First-principles data

| formula | theory | distance to the nearest Mo atom (at the easiest hop's saddle) [Å] | height above the clean surface's outermost atom (at the easiest hop's saddle) [Å] | Bader charge (at the easiest hop's saddle) [e] | magnitude of its Hirshfeld spin moment (at the easiest hop's saddle) [μB] |
|---|---|---|---|---|---|
| single S adatom on the Mo(110) surface | r²SCAN+rVV10 | 2.35 | 1.88 | -0.84 | 0.00 |